DFT results

With LC-ωPBE-D3(BJ)/SMD//B3LYP-D4 with no outer waters, we obtain for the aqueous ligand exchange [RuI(H₂O)₅]²⁺ + I⁻ → [RuI₂(H₂O)₄]⁺ + H₂O (remark: the same calculation in ωB97M-V/SMD missed its lab check; the method's mean absolute error on like measurements is 10.4 log units) a binding constant expressed as log10 K at 25 °C of 9.4.
Calculations on Zr on In's site next to interstitial F in bixbyite In2O3 (Ia-3) (charge +1, spin 1/2, on the In site with 6 O at a mean 2.19 Å, about C1 symmetry, nucleus: Zr with 6 O at 2.08 to 2.19 Å and 1 F at 2.09 Å, part of the defect, 2.14 Å from the atom with the most spin) with DD-PBE0 on HSE06 geometries (remark: a lower, rearranged state exists; the isotropic part lacks core polarization) yield a ⁹¹Zr dipolar hyperfine term T (A∥ = a_iso + 2T) of -0.41 MHz.
With HISS, we obtain for V_O near the SiO₂/GaN(1-100) interface (d = 2.3 Å from interface 1 into a-SiO₂, local coordination 2 × Si) (remark: one site in one model; the same calculation in HSE06 missed its lab check) a +2/0 CTL relative to the GaN VBM of 1.77 eV.
Calculations on Fe at the Zr position in PbZrO₃ (Pbam, no. 55) with r²SCAN with HSE06 band edges (remark: a further charge may be stable; this method missed its lab check) yield a q_max (stable charge states) of 3 e.
Calculations on the Ti-Hf pair (Ti(Zr)–Hf(Zr)) in monoclinic ZrO₂ (charge 0, atom: Hf with 7 O at 2.06 to 2.24 Å, part of the defect) with DFT (r2SCAN) yield a ground-state Bader charge of Hf of 2.65 e.
Calculations on V at the coincidence interface of Cu(111) with N-terminated WC-type TaN(0001) (one solute atom per 0.66 nm², matched at 4:3 surface cells, rotated by 30°, TaN strained by -0.6% and -0.6%) with DFT-PBEsol (remark: not checked against measurements; an idealized interface, with no sites tried inside the TaN; the two sides sheared, so it depends on the coverage) yield an E_seg,min (from a bulk Cu substitutional site, negative if bound) of -2.87 eV.
With DFT (r2SCAN), we obtain for F-43m AlAs containing 3.4×10²⁰ cm⁻³ of Mg_Al defects (1.56% of Al sites) (periodic dopants in the neutral charge state, lattice vectors of the r2SCAN-relaxed undoped host, spin-orbit effects omitted) (remark: not checked against measurements) an Ω_cell × rms hole–dopant matrix element Mkk′ for k and k′ 0.48 Å⁻¹ apart at 0.13 eV from the band edge of 41 eV Å³.
With DFT (r2SCAN), we obtain for a Zn atom (bonded to 5 O; 3.43 Å from the defect) at an O vacancy holding one H (charge -1; as H on metal; the missing O was bonded to 3 In and 1 Zn; nearest metals In at 2.0 Å, In at 2.0 Å, Zn at 2.3 Å, In at 2.5 Å and In at 3.7 Å) in amorphous In-Ga-Zn oxide (In:Ga:Zn = 5:1:3) (remark: such values missed their lab check; a learned potential made the glass; it may ionize in a larger cell; metals trap two of the electrons, and in HSE06 such forms are almost never as stable as charge +1) a zinc-67 quadrupolar coupling C_Q of 12.7 MHz and a quadrupolar asymmetry parameter ηQ of 0.34.
Calculations on an O atom (neighbours Ga at 1.85 Å (which has 4 O), Ga at 1.86 Å (4 O), Ga at 1.98 Å (4 O)) in a-GaZnO (Ga:Zn = 2:1) (melt-quench model no. 7, without defects, 1 eV smearing, energy calibration from the experimental ZnO peak position) with r²SCAN with half a core hole (remark: not checked against measurements; a learned potential made the glass) yield an O K-edge σ_abs at peak 1 of 2 of 1.05 Mb and a maximum cross-section σ_max of O K-edge absorption peak 2 of 2 of 1.24 Mb.
Calculations on the gas-phase ion-pair formation e⁻ + GaMe2(hmds) → GaMe(hmds)⁺ + CH3⁻ + e⁻ (hmds: bis(trimethylsilyl)amido) with PBE0-D3(BJ)//ωB97X-D3(BJ) (remark: not checked against measurements) yield an Eth (thermochemical, 0 K) of 8.63 eV.
With DFT (r2SCAN), we obtain for the F-F pair (F(O)–F(O)) in wurtzite BeO (in the q = -2 charge state) (remark: such values missed their lab check, which had only other elements; functionals differ on Be's initial-state shifts) a ΔEB(Be 1s) w.r.t. perfect bulk (initial-state approx., 1 atom, 1.3 Å from defect center) of -2.36 eV, a ΔEB(Be 1s) w.r.t. perfect bulk (initial-state approx., 1 atom, 1.5 Å from defect center) of -1.45 eV, a ΔEB(Be 1s) w.r.t. perfect bulk (initial-state approx., 1 atom, 2.0 Å from defect center) of -0.18 eV, a ΔEB(Be 1s) w.r.t. perfect bulk (initial-state approx., 1 atom, 2.4 Å from defect center) of -0.80 eV, an initial-state Be 1s core-level binding-energy shift relative to the perfect crystal (single atom 2.5 Å from the defect center, lower value of the 2 inequivalent sites at that distance) of -1.11 eV and an initial-state Be 1s core-level binding energy shift relative to the pristine crystal for an atom 2.5 Å from the defect center (higher value of 2 inequivalent site types at that distance) of -1.00 eV.
Calculations on an O atom (in OH; bonded to H, and to Hf of the surface; accepting an H bond from O) of reacted H2O (split into OH (on Hf) and H (on O)) on bare a-HfO₂ (coverage = 0.84/nm2) with r²SCAN on r²SCAN+rVV10 geometries (remark: one small patch, and a learned potential made the glass; other products may be lower) yield a Bader charge on O in the ground state of -1.26 e, a Bader charge of O with the core hole (hole charge included) of -0.78 e and a core-hole-induced increase in the adsorbate's Bader electron count (overestimates CT) of 0.29.
Calculations on a C atom (bonded to H and 2 C) of intact adsorbed Pt(MeCp)Me3 on 0.25 ML O(hcp)/Ru(0001)-(2×2) (coverage = 0.99/nm2) with PBEsol ΔSCF on r²SCAN+rVV10 geometries (remark: not checked against measurements; partly dissociated, with a bond stretched by over 18%) yield a core-level C 1s binding-energy shift (relative to C bonded to H, 2 C and Pt in gaseous Pt(MeCp)Me3, 1.43, 1.43 and 2.33 Å from its heavy neighbours, after adding the adsorbate-free surface's work function) of -1.42 eV.
With hybrid DFT (HSE06), we obtain for the Be-B pair (Be(Al)–B(Al)) in AlN (energetically preferred configuration in each charge state) (remark: not checked against measurements) a lowest eigenvalue of the elastic dipole tensor in charge state -1, with the Fermi level at the VBM (positive for lattice expansion) of -23.7 eV, an elastic dipole tensor, middle principal component, q = -1, EF at VBM, positive if the defect expands the lattice of -16.0 eV and a largest eigenvalue of the defect force-dipole tensor at charge -1, with the Fermi level at the valence band edge (positive when the defect expands the lattice) of -14.5 eV.
With rev-vdW-DF2, we obtain for Cu(iPr-amd) adsorbed on Al/Cu-terminated θ-CuAl2(101) (iPr-amd: N,N'-diisopropylacetamidinate) (remark: this method missed its lab check) a surface binding energy of the adsorbate, Eb (negative if bound) of -4.47 eV and an E_form using solid Cu and CH₄, NH₃ and H₂ gases as references of 5.11 eV.
Calculations on an O atom (bonded to 3 Ga; 2.77 Å from the defect) at interstitial H (charge -1; as H on metal; nearest metals Ga at 1.6 Å, Zn at 1.9 Å, Ga at 3.0 Å, Ga at 3.2 Å and Ga at 3.2 Å) in amorphous Ga-Zn oxide (Ga:Zn = 5:1) with DFT (r2SCAN) (remark: not checked against measurements; a learned potential made the glass; usually not the lowest form at this charge; without the cell's charged background, about 0.2 eV higher per unit of positive charge; with the core hole its sign may differ) yield an initial-state ΔBE(O 1s) vs. the O mean in the defect-free film of 0.56 eV and a ΔEB(O 1s, initial state) with respect to the same site in the defect-free cell of 0.12 eV.